According to SCAN, lithium aluminum disulfide (LiAlS2) (R-3m) (on the lattice of LiRhS2) has a calculated smallest direct gap of 3.477 eV.